Calculated properties

Ir₂Y₅ in #2
functional: BEEF-vdW
electronic density of states near the Fermi level (within about 0.4 eV): 1.012 states/eV per atom

Zn₈PdCa₃ in #12
functional: PBEsol
remark: doubtful: it relaxed to a cell whose proportions differ from the given one's by over 8%
electronic density of states near the Fermi level (within about 0.4 eV): 0.418 states/eV per atom

In3Ga3Se8 in R-3m
functional: optB88-vdW
electronic density of states near the Fermi level (within about 0.4 eV): 0.270 states/eV per atom

AuBa₂Sb in #123, Sr substitutional on Ba (SrBa), sublattice concentration 1/16
functional: PBEsol
electronic density of states near the Fermi level (within about 0.4 eV): 0.391 states/eV per atom

InZn₃Ca₂ in #8, Ag substitutional on In (AgIn), sublattice concentration 1/4
functional: r2SCAN
electronic density of states near the Fermi level (within about 0.4 eV): 0.471 states/eV per atom

AuSc₄SeS₂ in #10, neutral N interstitial defect (Nᵢ), 32 atoms per supercell
functional: PBEsol
electronic density of states near the Fermi level (within about 0.4 eV): 0.524 states/eV per atom

ordered In₀.₂₅Ga₀.₂₅Al₀.₅Sb in #111, Ge substitutional on In (GeIn), sublattice concentration 1/6
functional: HSE06
electronic density of states near the Fermi level (within about 0.4 eV): 0.365 states/eV per atom

In₈Pt₆Si in #148
functional: r2SCAN+SOC
electronic density of states near the Fermi level (within about 0.4 eV): 0.238 states/eV per atom

Nb3GaC in Cmcm
functional: rMS-RPBEl
electronic density of states near the Fermi level (within about 0.4 eV): 0.437 states/eV per atom

BaPt2P in I41/amd, Se substituting for P, 1 in 8
functional: r2SCAN+D3(BJ)-ATM
electronic density of states near the Fermi level (within about 0.4 eV): 0.273 states/eV per atom

WMn2 in P63/mmc, Fe substituting for Mn (site 1 of 2), 1 in 24
functional: r2SCAN
electronic density of states near the Fermi level (within about 0.4 eV): 1.182 states/eV per atom

AgSr₂Ge₂ in #12, neutral Ge self-interstitial (Geᵢ), 30 atoms per supercell
functional: PBEsol
electronic density of states near the Fermi level (within about 0.4 eV): 0.352 states/eV per atom

Al₂Ti₃ in #166, vanadium substitutional on Ti (next to 6 Al and 8 Ti), sublattice concentration 1/21
functional: PBEsol
electronic density of states near the Fermi level (within about 0.4 eV): 0.965 states/eV per atom
electron spin polarization in an energy window around EF: -1.86 %
net spin magnetization integrated over the cell: 5.188 μ_B
largest on-site spin moment: 0.836 μ_B

Hf5Si3 in P63/mcm
functional: HISS
electronic density of states near the Fermi level (within about 0.4 eV): 0.341 states/eV per atom

TiTaWMo in F-43m, neutral Mo-on-W antisite, 32-atom cell
functional: HISS
electronic density of states near the Fermi level (within about 0.4 eV): 0.984 states/eV per atom

Ir₂LaMgGe₂ in #164, Ca substitutional on La (CaLa), sublattice concentration 1/6
functional: r2SCAN
electronic density of states near the Fermi level (within about 0.4 eV): 0.452 states/eV per atom

Al₃Fe₄Ta in #123, neutral vacancy on the Al sublattice (VAl) (next to 5 Al, 8 Fe and 1 Ta), 32 atoms per supercell
functional: BEEF-vdW
electronic density of states near the Fermi level (within about 0.4 eV): 0.840 states/eV per atom
electron spin polarization in an energy window around EF: -33.24 %
largest on-site spin moment: 2.172 μ_B

BaYZn2Ge2 in P63/mmc, neutral H interstitial, 36-atom cell
functional: PBEsol
electronic density of states near the Fermi level (within about 0.4 eV): 0.464 states/eV per atom

Tl₁₃Na₃K₈ in #166, neutral vacancy on the K sublattice (VK) (16-fold site), 24 atoms per supercell
functional: PBEsol
remark: doubtful: the average over energy may be far from the value at the Fermi level itself, and can even change the other way
electronic density of states near the Fermi level (within about 0.4 eV): 0.508 states/eV per atom

Al₂PtCo₂Mo₃ in #6, neutral Al-on-Pt antisite (AlPt), 32 atoms per supercell
functional: HLE17
electronic density of states near the Fermi level (within about 0.4 eV): 0.795 states/eV per atom
electron spin polarization in an energy window around EF: -20.55 %
net spin magnetization integrated over the cell: 12.83 μ_B
largest on-site spin moment: 1.445 μ_B

Al₂Ir₂Mn₂VTa in #115, neutral vanadium-on-Mn antisite, 32 atoms per supercell
functional: PBEsol
electronic density of states near the Fermi level (within about 0.4 eV): 0.369 states/eV per atom
electron spin polarization in an energy window around EF: -25.47 %
net spin magnetization integrated over the cell: 2.187 μ_B
largest on-site spin moment: 1.411 μ_B

Al₃Cu₂ in #164, Li substitutional on Cu (LiCu), sublattice concentration 1/12
functional: OFR2
electronic density of states near the Fermi level (within about 0.4 eV): 0.270 states/eV per atom

TaW3S4Se4 in Pm, Sb substituting for W (site 3 of 3), 1 in 6
functional: optB88-vdW
electronic density of states near the Fermi level (within about 0.4 eV): 0.382 states/eV per atom

NiZnMg₂O₄ in #6
functional: PBEsol
electronic density of states near the Fermi level (within about 0.4 eV): 0.285 states/eV per atom
electron spin polarization in an energy window around EF: -96.78 %
largest on-site spin moment: 1.490 μ_B